First-principles data

crystal  space group  functional  B<sub>0</sub> [GPa]
Al<sub>2</sub>In<sub>4</sub>P<sub>3</sub>Sb<sub>3</sub>  P3m1, trigonal  DFT-PBEsol  56